First-principles data

Calculations on Y2Pd5In [I4mm] with r2SCAN meta-GGA yield an electrons per atom (filled shells, Y 4d) of 1.9, a band centre from the Fermi level (filled shells, Y 4d) of -3.36 eV, an electrons per atom (filled shells, Pd 4d) of 9.3, a band centre from the Fermi level (filled shells, Pd 4d) of -3.38 eV, an electrons per atom (filled shells, In 5s) of 1.1 and a band centre from the Fermi level (filled shells, In 5s) of -6.55 eV.

Calculations on FePt8Zn2 [C2/m] with r2SCAN meta-GGA yield a formation energy of -0.32 eV/atom.